Task: estimate the r²SCAN ΔSCF on r²SCAN+rVV10 geometries result for a C atom (bonded to 3 H, and to Ti of the surface) of intact adsorbed CH3 on clean (100)-oriented TiN surface (at a coverage of 0.86/nm²) (remark: not checked against measurements; the hole is probably overscreened in this small cell).
Answer: core-level C 1s binding-energy shift (relative to C bonded to 4 H in gaseous CH4, after adding the adsorbate-free surface's work function) -4.96 eV and final-state (screening) part of the C 1s shift (relative to C bonded to 4 H in gaseous CH4, after adding the adsorbate-free surface's work function) -3.37 eV

Task: estimate the r²SCAN ΔSCF on r²SCAN+rVV10 geometries result for a C atom (in C4FeO4; bonded to O and Fe, and to Cu of the surface; one of 2 alike) of reacted Fe(CO)5 (split into C4FeO4 (on Cu) and CO (on Cu)) on bare Cu(111) (coverage 1.14 per nm²) (remark: not checked against measurements; other products may be lower).
Answer: core-level C 1s binding-energy shift (relative to C bonded to O and Fe in gaseous Fe(CO)5, a mean over 5 such atoms, after adding the adsorbate-free surface's work function) -3.30 eV, initial-state part of the C 1s shift (relative to C bonded to O and Fe in gaseous Fe(CO)5, a mean over 5 such atoms, after adding the adsorbate-free surface's work function) -0.27 eV and final-state (screening) part of the C 1s shift (relative to C bonded to O and Fe in gaseous Fe(CO)5, a mean over 5 such atoms, after adding the adsorbate-free surface's work function) -3.03 eV

Task: estimate the PBEsol ΔSCF on r²SCAN+rVV10 geometries result for a C atom (in C2H5; bonded to 3 H and C) of the adsorbed product of the step Ge-H* + ZnEt2 → Ge-Et* + ZnHEt on germanium (100) surface in the 2×1 reconstruction with one hydrogen atom bonded to each dimer atom (at a coverage of 0.78/nm²) (remark: not checked against measurements; the product may have lower forms).
Answer: core-level C 1s binding-energy shift (relative to C bonded to 3 H and C in gaseous ZnEt2) -1.13 eV

Task: estimate the RPBE ΔSCF on r²SCAN+rVV10 geometries result for a C atom (bonded to H, N and 2 C; one of 2 alike) of intact adsorbed SiH3(NiPr2) on clean C54-TiSi₂(001) (at a coverage of 0.64/nm²) (remark: not checked against measurements; the thin slab distorts; the surface is metastable, as it has a lower form; a bond of the surface opens; the hole is probably overscreened in this small cell; a charge-transfer final state, so the main line may lie higher).
Answer: core-level C 1s binding-energy shift (relative to C bonded to H, N and 2 C in gaseous SiH3(NiPr2), after adding the adsorbate-free surface's work function) -1.48 eV

Task: estimate the r²SCAN ΔSCF on r²SCAN+rVV10 geometries result for a C atom (in C12H16HfN; bonded to 3 H and C; one of 2 alike) of the adsorbed product of the step O-Hf(MeCp)2(OMe)* + NH3 → O-Hf(MeCp)2(NH2)* + MeOH (earlier: Hf(MeCp)2Me(OMe) binds at O-H and loses Me as CH4) on α-cristobalite SiO2(101) with 4.9 single silanols per nm² (coverage 0.61 per nm²) (remark: not checked against measurements; the product may have lower forms).
Answer: core-level C 1s binding-energy shift (relative to C bonded to 3 H and C in gaseous Hf(MeCp)2Me(OMe)) 0.30 eV

Task: estimate the PBEsol ΔSCF on r²SCAN+rVV10 geometries result for a C atom (in a molecule with no bond to the surface; bonded to 3 H and C) of intact adsorbed SiMe3(OEt) on Ru(0001), with a quarter layer of O in hcp hollows (2×2) (coverage 0.99 per nm²) (remark: not checked against measurements).
Answer: core-level C 1s binding-energy shift (relative to C bonded to 3 H and C in gaseous SiMe3(OEt), after adding the adsorbate-free surface's work function) -0.95 eV

Q: What does PBEsol ΔSCF on r²SCAN+rVV10 geometries give for a C atom (bonded to 2 H, C and Zn; C-C 1.53 Å, C-Zn 1.96 Å) of intact adsorbed ZnEt2 on fluorinated monoclinic HfO₂(1̄11) with a surface F density of 18.3 × 10¹⁴ cm⁻² (at a coverage of 0.76/nm²) (remark: not checked against measurements; the surface is metastable, as it has a lower form; a bond of the surface opens)?
A: The core-level C 1s binding-energy shift (relative to C bonded to 2 H, C and Zn in gaseous ZnEt2) is 0.10 eV.

Q: What does r²SCAN ΔSCF on r²SCAN+rVV10 geometries give for a C atom (bonded to 3 H and C; one of 2 alike) of intact adsorbed iPrOH on bare α-Al2O3(0001) (coverage 0.73 per nm²) (remark: not checked against measurements)?
A: The core-level C 1s binding-energy shift (relative to C bonded to 3 H and C in gaseous iPrOH, a mean over 2 such atoms) is -0.22 eV, the initial-state part of the C 1s shift (relative to C bonded to 3 H and C in gaseous iPrOH, a mean over 2 such atoms) is 0.70 eV and the final-state (screening) part of the C 1s shift (relative to C bonded to 3 H and C in gaseous iPrOH, a mean over 2 such atoms) is -0.92 eV.

Q: What does r²SCAN ΔSCF on HSE06 geometries give for a C atom (bonded to 1 C at 1.58 Å and 3 Si at 1.91 to 1.93 Å; bonded to the added C; 2.1 Å into the 4H-SiC from the interface) at C on Si's site (charge 0; 0.9 Å into the 4H-SiC from the interface) in a stack of nitrided SiO₂ layer on (112̄0)-oriented 4H-SiC (remark: atoms' shifts narrowly missed their lab check; one small model of the interface)?
A: The core-level C 1s binding-energy shift (relative to the same atom without the defect) is 0.60 eV.

Q: What does r²SCAN ΔSCF on r²SCAN+rVV10 geometries give for a C atom (bonded to 3 H and N; one of 2 alike) of intact adsorbed SiMe3(NMe2) on bare Si0.5Ge0.5(100), with buckled dimers (p(2×2)) (coverage 0.82 per nm²) (remark: not checked against measurements; one random arrangement of the alloy)?
A: The core-level C 1s binding-energy shift (relative to C bonded to 3 H and N in gaseous SiMe3(NMe2)) is -0.11 eV, the initial-state part of the C 1s shift (relative to C bonded to 3 H and N in gaseous SiMe3(NMe2)) is 1.90 eV and the final-state (screening) part of the C 1s shift (relative to C bonded to 3 H and N in gaseous SiMe3(NMe2)) is -2.01 eV.

Task: estimate the HSE06 ΔSCF on r²SCAN+rVV10 geometries result for a C atom (in C6H14O3V; bonded to H, O and 2 C; one of 2 alike) of the adsorbed product of the step N-H* + VO(OiPr)3 → N-VO(OiPr)2* + iPrOH on β-Si3N4(0001) with 6.0 NH2 and 6.0 NH per nm² (coverage 0.67 per nm²) (remark: not checked against measurements; the product may have lower forms).
Answer: core-level C 1s binding-energy shift (relative to C bonded to H, O and 2 C in gaseous VO(OiPr)3) -1.24 eV

Q: What does r²SCAN ΔSCF on r²SCAN+rVV10 geometries give for a C atom (bonded to 3 C and Ru) of intact adsorbed Ru(EtCp)2 on bare NiSi(010), in the setting Pnma, whose b is the shortest axis (coverage 0.44 per nm²) (remark: not checked against measurements; the thin slab distorts; the surface is metastable, as it has a lower form; partly dissociated, with a bond stretched by over 18%)?
A: The core-level C 1s binding-energy shift (relative to C bonded to 3 C and Ru in gaseous Ru(EtCp)2, after adding the adsorbate-free surface's work function) is -0.49 eV, the initial-state part of the C 1s shift (relative to C bonded to 3 C and Ru in gaseous Ru(EtCp)2, after adding the adsorbate-free surface's work function) is 1.57 eV and the final-state (screening) part of the C 1s shift (relative to C bonded to 3 C and Ru in gaseous Ru(EtCp)2, after adding the adsorbate-free surface's work function) is -2.06 eV.

Task: estimate the r²SCAN ΔSCF on r²SCAN+rVV10 geometries result for a C atom (in C12H30N3Ti; bonded to 3 H and C; one of 6 alike) of the adsorbed product of the step O-H* + Ti(NEt2)4 → O-Ti(NEt2)3* + HNEt2 on (001)-oriented anatase TiO₂ after surface hydroxylation (4.7 × 10¹⁴ terminal OH groups/cm²) (at a coverage of 0.78/nm²) (remark: not checked against measurements; the real surface's full reconstruction is left out; the product may have lower forms).
Answer: core-level C 1s binding-energy shift (relative to C bonded to 3 H and C in gaseous Ti(NEt2)4) -0.18 eV, initial-state part of the C 1s shift (relative to C bonded to 3 H and C in gaseous Ti(NEt2)4) 0.66 eV and final-state (screening) part of the C 1s shift (relative to C bonded to 3 H and C in gaseous Ti(NEt2)4) -0.84 eV

Task: estimate the RPBE ΔSCF on r²SCAN+rVV10 geometries result for a C atom (bonded to 2 H, N and C; one of 3 alike) of intact adsorbed Hf(NEtMe)4 on bare W(110) (coverage 0.67 per nm²) (remark: not checked against measurements).
Answer: core-level C 1s binding-energy shift (relative to C bonded to 2 H, N and C in gaseous Hf(NEtMe)4, after adding the adsorbate-free surface's work function) -0.47 eV

Q: What does HSE06 ΔSCF on r²SCAN+rVV10 geometries give for a C atom (bonded to H and 2 C; one of 5 alike) of intact adsorbed aniline on clean a-InGaZnO₄ slab (at a coverage of 0.86/nm²) (remark: not checked against measurements; one small patch, and a learned potential made the glass)?
A: The core-level C 1s binding-energy shift (relative to C bonded to H and 2 C in gaseous aniline, a mean over 5 such atoms) is 0.97 eV.

Q: What does PBEsol ΔSCF on r²SCAN+rVV10 geometries give for a C atom (bonded to H and 2 C; one of 5 alike) of intact adsorbed aniline on Mo(110) surface with a 1/2 ML (2×1) oxygen overlayer in threefold sites (at a coverage of 0.89/nm²) (remark: not checked against measurements)?
A: The core-level C 1s binding-energy shift (relative to C bonded to H and 2 C in gaseous aniline, a mean over 5 such atoms, after adding the adsorbate-free surface's work function) is -0.41 eV.

Task: estimate the RPBE ΔSCF on r²SCAN+rVV10 geometries result for a C atom (in C5H5Co; bonded to H, 2 C and Co; one of 5 alike) of the adsorbed product of the step CoCp2 → Co(C5H5)* + C5H5* on bare Al(111) (coverage 0.91 per nm²) (remark: not checked against measurements; the product may have lower forms).
Answer: core-level C 1s binding-energy shift (relative to C bonded to 4 H in gaseous CH4, after adding the adsorbate-free surface's work function) -2.19 eV

Q: What does PBEsol ΔSCF on r²SCAN+rVV10 geometries give for a C atom (bonded to H and 2 C; one of 4 alike) of intact adsorbed benzotriazole on clean (110)-oriented NiAl surface (at a coverage of 1.08/nm²) (remark: not checked against measurements)?
A: The core-level C 1s binding-energy shift (relative to C bonded to H and 2 C in gaseous benzotriazole, a mean over 4 such atoms, after adding the adsorbate-free surface's work function) is -1.32 eV.

Task: estimate the PBEsol ΔSCF on r²SCAN+rVV10 geometries result for a C atom (in C6H16NSi; bonded to H, 2 C and N; one of 2 alike) of reacted SiH3(NiPr2) (split into C6H16NSi (on Si) and H (on Si)) on bare Si(100), with buckled dimers (p(2×2)) (coverage 0.85 per nm²) (remark: not checked against measurements; other products may be lower).
Answer: core-level C 1s binding-energy shift (relative to C bonded to H, N and 2 C in gaseous SiH3(NiPr2)) -0.15 eV

Q: What does PBEsol ΔSCF on r²SCAN geometries give for a C atom (bonded to 6 Ti at 2.01 to 2.16 Å; 4.1 Å from the defect's centre; 2.0 Å into the electrode from the electrode's outer plane) at F on C's site (2.1 Å into the electrode from the electrode's outer plane) in a stack of Ti₃AlC(001)/monoclinic HfO₂(001)/Ti₃AlC(001) (remark: atoms' shifts narrowly missed their lab check; one small model of the interface; includes a wider rearrangement of the stack; the stack's own moments are left out)?
A: The core-level C 1s binding-energy shift (relative to the same atom without the defect) is 0.07 eV, the initial-state part of the C 1s shift (relative to the same atom without the defect) is 0.06 eV and the final-state (screening) part of the C 1s shift (relative to the same atom without the defect) is 0.01 eV.

Task: estimate the r²SCAN ΔSCF on r²SCAN+rVV10 geometries result for a C atom (bonded to O and 2 C, and to As of the surface) of intact adsorbed hexafluoroacetylacetone (enol) on bare GaAs(110) (coverage 0.74 per nm²) (remark: not checked against measurements).
Answer: core-level C 1s binding-energy shift (relative to C bonded to O and 2 C in gaseous Hhfac, 1.31, 1.36 and 1.52 Å from its heavy neighbours) -2.76 eV, initial-state part of the C 1s shift (relative to C bonded to O and 2 C in gaseous Hhfac, 1.31, 1.36 and 1.52 Å from its heavy neighbours) -0.48 eV and final-state (screening) part of the C 1s shift (relative to C bonded to O and 2 C in gaseous Hhfac, 1.31, 1.36 and 1.52 Å from its heavy neighbours) -2.28 eV

Q: What does HSE06 ΔSCF on r²SCAN+rVV10 geometries give for a C atom (bonded to 3 H and N; one of 8 alike) of intact adsorbed Ti(NMe2)4 on clean (100)-oriented MgO surface (at a coverage of 0.71/nm²) (remark: not checked against measurements)?
A: The core-level C 1s binding-energy shift (relative to C bonded to 3 H and N in gaseous Ti(NMe2)4, a mean over 8 such atoms) is -0.72 eV.

Task: estimate the r²SCAN ΔSCF on r²SCAN+rVV10 geometries result for a C atom (in C3H9Si; bonded to 3 H and Si) of reacted SiMe3Cl (split into C3H9Si (on Ta) and Cl (on Ta)) on bare Ta(110) slab (at a coverage of 0.81/nm²) (remark: not checked against measurements; other products may be lower).
Answer: core-level C 1s binding-energy shift (relative to C bonded to 3 H and Si in gaseous SiMe3Cl, after adding the adsorbate-free surface's work function) -1.43 eV, initial-state part of the C 1s shift (relative to C bonded to 3 H and Si in gaseous SiMe3Cl, after adding the adsorbate-free surface's work function) 0.87 eV and final-state (screening) part of the C 1s shift (relative to C bonded to 3 H and Si in gaseous SiMe3Cl, after adding the adsorbate-free surface's work function) -2.30 eV

Task: estimate the r²SCAN ΔSCF on r²SCAN+rVV10 geometries result for a C atom (bonded to 3 H and C) of intact adsorbed Pt(MeCp)Me3 on clean (110)-oriented RuAl surface (at a coverage of 1.00/nm²) (remark: not checked against measurements; partly dissociated, with a bond stretched by over 18%; at best metastable, as a reacted form is lower).
Answer: core-level C 1s binding-energy shift (relative to C bonded to 3 H and C in gaseous Pt(MeCp)Me3, after adding the adsorbate-free surface's work function) -1.61 eV, initial-state part of the C 1s shift (relative to C bonded to 3 H and C in gaseous Pt(MeCp)Me3, after adding the adsorbate-free surface's work function) 0.52 eV and final-state (screening) part of the C 1s shift (relative to C bonded to 3 H and C in gaseous Pt(MeCp)Me3, after adding the adsorbate-free surface's work function) -2.13 eV